DFT results

gas-phase elimination of atomic chlorine from InCl₂(AsH₃)⁺ yielding InCl(AsH₃)⁺
functional: ωB97M-V//ωB97X-D3(BJ)
remark: not checked against measurements
D(0 K): 3.42 eV